formula	symmetry	functional	remark	mixing energy relative to Ti<sub>4</sub>Ru and Nb<sub>4</sub>Ru in the R-3m structure [meV atom⁻¹]
rhombohedral RuNbTi<sub>3</sub>	R3m	SCAN	doubtful: it includes the strain energy of another functional's geometry	-4.990